Calculated properties

NbTi2ZrN4 (space group R3m) by PBEsol -> elastic tensor component C33 478.3 GPa, elastic tensor component C44 218.3 GPa, VRH Poisson's ratio 0.257, longitudinal sound velocity vl (polycrystalline) 8.778 km/s, transverse sound velocity vt of the polycrystalline aggregate 5.021 km/s, Debye temperature from elastic wave velocities 765.4 K
ordered Cd0.5Zn0.5SnO3 (space group R3) by PBE -> elastic tensor component C33 157.7 GPa, elastic tensor component C44 18.28 GPa, VRH Poisson's ratio 0.370, longitudinal sound velocity vl (polycrystalline) 5.085 km/s, transverse sound velocity vt of the polycrystalline aggregate 2.308 km/s, Debye temperature from elastic wave velocities 332.2 K
BiSbSeTe2 (space group R3m) by PBE+D3(BJ) -> elastic tensor component C33 50.53 GPa, elastic tensor component C44 35.16 GPa
GaBP2 (space group P3m1) by PBEsol -> elastic tensor component C33 310.4 GPa, elastic tensor component C44 66.55 GPa, VRH Poisson's ratio 0.205, calculated Vickers hardness (empirical relation) 12.37 GPa, longitudinal sound velocity vl (polycrystalline) 7.622 km/s, transverse sound velocity vt of the polycrystalline aggregate 4.641 km/s
InNbTiC (space group P-6m2) by PBE -> elastic tensor component C33 251.6 GPa, elastic tensor component C44 97.12 GPa
VTa2C3 (space group I4/mmm) by PBEsol -> elastic tensor component C33 679.7 GPa, elastic tensor component C44 175.3 GPa, VRH Poisson's ratio 0.224
Al2W3TiC2 (space group P3m1) by PBEsol -> elastic tensor component C33 345.4 GPa, elastic tensor component C44 151.7 GPa
Ag2NiSn (space group P4/nmm) by PBEsol -> elastic tensor component C33 130.4 GPa, elastic tensor component C44 46.01 GPa
ditantalum nitride (space group P-31m) by r2SCAN -> elastic tensor component C33 502.5 GPa, elastic tensor component C44 172.4 GPa, VRH Poisson's ratio 0.277, longitudinal sound velocity vl (polycrystalline) 5.732 km/s, transverse sound velocity vt of the polycrystalline aggregate 3.184 km/s, Debye temperature from elastic wave velocities 445.2 K [measured: Ta2N (phase not stated): Debye temperature = 231 K]
Sn3Ge2Si (space group P3m1) by PBEsol -> elastic tensor component C33 104.3 GPa, elastic tensor component C44 26.09 GPa, VRH Poisson's ratio 0.278, calculated Vickers hardness (empirical relation) 4.147 GPa, longitudinal sound velocity vl (polycrystalline) 4.134 km/s, transverse sound velocity vt of the polycrystalline aggregate 2.293 km/s
InAlO3 (space group R3c) by PBE -> elastic tensor component C33 246.4 GPa, elastic tensor component C44 85.13 GPa
SnGe2SeTe2 (space group P3m1) by PBE -> elastic tensor component C33 36.37 GPa, elastic tensor component C44 24.54 GPa, VRH Poisson's ratio 0.225, longitudinal sound velocity vl (polycrystalline) 3.262 km/s, transverse sound velocity vt of the polycrystalline aggregate 1.944 km/s, Debye temperature from elastic wave velocities 210.7 K
CdMg2As2 (space group P-4m2) by PBE -> elastic tensor component C33 99.29 GPa, elastic tensor component C44 30.24 GPa
WRbN2F (space group P4/mmm) by PBEsol -> elastic tensor component C33 217.3 GPa, elastic tensor component C44 83.59 GPa, VRH Poisson's ratio 0.233
ScLaBiAlO6 (space group R3) by LDA -> elastic tensor component C33 224.9 GPa, elastic tensor component C44 91.77 GPa, Γ-point frequency of the computational cell's topmost phonon branch 735.8 cm⁻¹, enthalpy of mixing ΔH_mix from the R3 end members ScBi2AlO6 and ScLa2AlO6 9.063 meV/atom, VRH Poisson's ratio 0.274, longitudinal sound velocity vl (polycrystalline) 6.114 km/s
TaWMoP3 (space group P3m1) by PBEsol -> elastic tensor component C33 490.3 GPa, elastic tensor component C44 199.9 GPa
BVO (space group P4/nbm) by r2SCAN -> elastic tensor component C33 232.4 GPa, elastic tensor component C44 54.75 GPa, VRH Poisson's ratio 0.342, longitudinal sound velocity vl (polycrystalline) 5.315 km/s, transverse sound velocity vt of the polycrystalline aggregate 2.608 km/s, Debye temperature from elastic wave velocities 374.7 K
ordered Mg0.5Zn0.5Sn0.5Ge0.5O3 (space group R3) by PBEsol -> elastic tensor component C33 242.9 GPa, elastic tensor component C44 57.58 GPa, Γ-point frequency of the computational cell's topmost phonon branch 644.2 cm⁻¹, enthalpy of mixing ΔH_mix from the R3 end members MgZnGe2O6 and MgZnSn2O6 13.81 meV/atom, VRH Poisson's ratio 0.302, longitudinal sound velocity vl (polycrystalline) 6.714 km/s
ordered Na0.5Li0.5TaO3 (space group R3) by PBEsol -> elastic tensor component C33 241.3 GPa, elastic tensor component C44 78.79 GPa, Γ-point frequency of the computational cell's topmost phonon branch 926.5 cm⁻¹, VRH Poisson's ratio 0.224, longitudinal sound velocity vl (polycrystalline) 5.675 km/s, transverse sound velocity vt of the polycrystalline aggregate 3.383 km/s
ordered Sn0.5Si0.5O2 (space group I41md) by PBEsol -> elastic tensor component C33 572.1 GPa, elastic tensor component C44 73.05 GPa, Γ-point frequency of the computational cell's topmost phonon branch 853.6 cm⁻¹
AlGaInAs3 (space group P3m1) by PBEsol -> elastic tensor component C33 127.1 GPa, elastic tensor component C44 29.98 GPa
ScGe2NbO8 (space group I-4m2) by PBEsol -> elastic tensor component C33 447.4 GPa, elastic tensor component C44 84.87 GPa, Γ-point frequency of the computational cell's topmost phonon branch 895.7 cm⁻¹, VRH Poisson's ratio 0.319, longitudinal sound velocity vl (polycrystalline) 7.932 km/s, transverse sound velocity vt of the polycrystalline aggregate 4.092 km/s
ordered Hf1.5Ti0.5CN (space group P4mm) by PBE -> elastic tensor component C33 535.0 GPa, elastic tensor component C44 172.2 GPa
Zn2Mg3CdSe6 (space group P3m1) by LDA -> elastic tensor component C33 97.38 GPa, elastic tensor component C44 14.57 GPa, Γ-point frequency of the computational cell's topmost phonon branch 327.9 cm⁻¹, enthalpy of mixing ΔH_mix from the P3m1 end members CdZn5Se6 and CdMg5Se6 15.35 meV/atom